Crystal  Symmetry  Case  Theory  Remark  Result
HfTi2SiO8  P2  -  PBEsol+DMFT  -  largest lasting magnetic moment of any d shell in the paramagnetic regime 0.037 Bohr magnetons; highest instantaneous on-site magnetic moment of the d electrons 1.163 Bohr magnetons
monoclinic RuRh2Pt6(001) surface  #12  film 7.8 angstroms in thickness  DFT-r2SCAN  -  workfunction 4.68 eV
trigonal Nb2CSe2  #164  -  HSE06+D3(BJ)  -  calculated band gap 0.00 eV
NiCuC4N4  -  neutral C-on-N antisite (C_N) in a sheet, 20-site supercell  DFT-HSE06  doubtful  calculated largest gap near E_F 1.373 eV
ScTaO4  I41/a  -  DFT-r2SCAN  doubtful: it includes the strain energy of another functional's geometry  ΔE_f -3.45 eV atom⁻¹
LuCuAs2  P4/nmm  (100) surface, 3.8 Å film  r²SCAN+SOC  doubtful: it includes the strain energy of another functional's geometry  surface formation energy 1.02 J/m²
monoclinic Na4GaI5(100) surface  #12  film 13.1 angstroms in thickness  vdW-DF2  -  calculated band gap 2.92 eV
hexagonal CaCuAs(10-10) surface  #189  film 17.5 angstroms in thickness  DFT-HSE06  -  calculated smallest valence-to-conduction band gap at the same k-point 0.307 eV
monoclinic ScIBr  #11  S substitutional on Br (S_Br), 1 of 8 replaced  MS-PBEl  doubtful: it includes the strain energy of another functional's geometry  substitution energy -1.17 eV
rhombohedral MgCd2HgTe4(11-20) surface  #160  film 9.2 angstroms in thickness  HISS  -  calculated band gap 2.34 eV
orthorhombic Ti6TaCo5  #71  -  DFT-r2SCAN  -  density of states N(E) averaged over approximately E_F ± 0.4 eV 0.705 states/eV per atom; degree of spin polarisation around E_F 27.50 %; maximum local spin moment 1.330 Bohr magnetons
CoNi2  P-3m1  (0001) surface, 12.0 Å film  PBEsol+SOC  -  surface formation energy 2.20 J/m²